[PET-OMat-S (machine-learned potential)] MgCdZnO3 (space group C2/m), neutral Cd-on-Zn antisite, 36-atom cell, from the pure elements: energy of formation = 0.9 eV
[DFT (r2SCAN)] La4YAu5 (space group P4/mmm, no. 123): cell volume per atom = 26 Å³/atom
[DFT (PBEsol)] HfTi2AlN (space group Cmcm, no. 63): cell volume per atom = 15 Å³/atom
[hybrid DFT (HSE06)] CuAgIn12Bi2 (space group I4/mmm): computed E_gap = 0.0 eV
[DFT (r2SCAN)] La2Pd2SiAs (space group P-6m2, no. 187), (11-20) surface plane, 4.3 Å thin film: mean NN distance = 2.609 Å, film thickness (nucleus to nucleus) = 2.442 Å, smallest interatomic separation = 2.347 Å
[DFT (PBEsol)] BeZn3Se3S (space group R3m): hole conductivity effective mass (directional harmonic mean) = 0.335 m0, shear modulus (VRH average) = 34.74 GPa, isotropic Young's modulus in the Voigt–Reuss–Hill (VRH) scheme = 89.72 GPa, highest zone-center phonon frequency of the computed cell = 477.1 1/cm, mixing energy relative to BeZn3Se4 and BeZn3S4 in the P-43m structure = 7.544 meV per atom, polycrystalline Poisson's ratio ν (Hill average) = 0.291
[B3LYP] HfTi4S10 (space group P-3m1, no. 164), neutral Ti vacancy (V_Ti) (site 1 of 2), simulation box of 45 atoms: computed maximum gap around the Fermi energy = 1.296 eV, computed gap between the highest occupied and lowest unoccupied levels = 1.296 eV
[DFT (r2SCAN)] LaRh6Se8 (space group R-3, no. 148), N at the Se position (N_Se) (3-fold site), site fraction 1/16: cell parameter a = 9.445 Å, c = 11.45 Å, mean dopant–neighbour distance over the 3 closest atoms = 2.012 Å, atomic volume change ΔΩ/Ω0 = -1.824 %
[DFT (PBEsol)] Y2Pt3CuGe4 (space group P-4m2, no. 115), neutral antisite Cu on the Y sublattice (Cu_Y), vs. pure elements, 30 atoms/cell: energy of formation = 4.5 eV
[DFT (r2SCAN)] CaF2 (space group Fm-3m, no. 225), (311) surface plane, 11.4 Å thin film: computed E_gap = 6.5 eV; vs lab value: bulk CaF2 (Fm-3m): band gap = 12.0 eV (approximate value)
[PET-MAD-S 1.6 (machine-learned potential)] Ir3CuZn4 (space group I4/mmm, no. 139), (100) surface plane, 6.3 Å thin film: specific surface energy = 1.8 J m⁻²
[HISS] MgAl2Se4, Ge at the Al position (Ge_Al) in a sheet, site fraction 1/8: computed gap between the highest occupied and lowest unoccupied levels = 0.000 eV
[r²SCAN+rVV10+SOC] Zr4Sn2CN (space group P-3m1, no. 164), (11-20) surface plane, 6.6 Å thin film: workfunction = 3.6 eV
[DFT (PBEsol)] Sr2IrAuC (space group P4/mmm, no. 123), Ca at the Sr position (Ca_Sr), site fraction 1/12: density of states within about 0.4 eV of the Fermi energy = 0.351 states/eV per atom
[PBEsol+DMFT] rhombohedral Ni3C: highest long-lived on-site d-electron moment in the paramagnetic (PM) phase = 0.062 Bohr magnetons, maximum instantaneous local moment of a d shell = 1.051 Bohr magnetons
[DFT (r2SCAN)] Ca3V2O8 (space group C2/m, no. 12): CBM effective mass = 2.11 m0
[DFT (r2SCAN)] Mn5Rh (space group P-62m): density of states within about 0.2 eV of the Fermi energy = 1.156 states/eV per atom
[hybrid DFT (HSE06)] YScAuAg, film, in (110) orientation,, ≈10 Å thick, Ag → Mg substitution at the outermost Ag sites: computed E_gap = 0.0 eV
[DFT (r2SCAN)] YSc2Al6 (space group P6/mmm, no. 191): cell parameter a = 7.750 Å, c = 3.326 Å, density = 3.271 g/cc, mean NN distance = 2.715 Å, smallest interatomic separation = 2.536 Å
[hybrid DFT (HSE06)] HgZn7S4Te4 (space group P3m1, no. 156), neutral Cu interstitial defect (Cu_i), simulation box of 48 atoms: computed maximum gap around the Fermi energy = 0.521 eV, computed gap between the highest occupied and lowest unoccupied levels = 0.000 eV
[HSEsol] GdCu (space group Pm-3m), (110) surface, 7.3 Å film: computed E_gap = 0.0 eV
[DFT (r2SCAN)] In6Ga2N5As3 (space group P3m1, no. 156), neutral In vacancy (V_In) (site 3 of 6), vs. pure elements, 48 atoms/cell: energy of formation = 5.1 eV
[DFT (PBEsol)] Zr3Co2Cu3 (space group P-62m, no. 189), (10-10) surface plane, 17.0 Å thin film: workfunction = 3.8 eV
[DFT (PBEsol)] Y3PtGa3 (space group P-1, no. 2), Ge at the Ga position (Ge_Ga) (next to 1 Ga and 3 Pt), site fraction 1/12: density of states within about 0.4 eV of the Fermi energy = 0.685 states/eV per atom
[OFR2] Ba2LaNbO6 (space group R-3, no. 148), Mo at the Nb position (Mo_Nb), site fraction 1/4 (remark: doubtful: it includes the strain energy of another functional's geometry): substitution energy E_sub = 3.1 eV
[HISS] TiPd (space group P4/mmm, no. 123): density of states within about 0.2 eV of the Fermi energy = 0.897 states/eV per atom, mean Fermi velocity ⟨vF⟩ = 4.663 10⁵ m/s
[HISS+SOC] SrCaI4 (space group P2/m), sheet, 2 layers: computed lowest direct bandgap = 5.054 eV
[MACE-MPA-0 (machine-learned potential)] MoWPt4Ni3 (space group Cm, no. 8): formation energy per atom = -0.3 eV per atom
[DFT (PBEsol)] Hf5Al2N3 (space group R-3m, no. 166), Ga at the Al position (Ga_Al), site fraction 1/8: density of states within about 0.4 eV of the Fermi energy = 0.341 states/eV per atom
[DFT (r2SCAN)] Pb4Cd2Se3Te3 (space group Cm, no. 8), neutral Pb vacancy (V_Pb) (site 2 of 4), simulation box of 36 atoms: average outward breathing displacement of the defect's nearest neighbours = 0.137 Å, largest displacement of a host atom = 0.429 Å
[DFT (LDA)] BaFeCoP2 (space group I-4m2, no. 119), neutral antisite Fe on the Co sublattice (Fe_Co), vs. pure elements, 25 atoms/cell (remark: doubtful: it includes the strain energy of another functional's geometry): energy of formation = -0.1 eV
[hybrid DFT (HSE06)] Ca4La4Ag16Si15Ge (space group I4mm, no. 107): density of states within about 0.4 eV of the Fermi energy = 0.227 states/eV per atom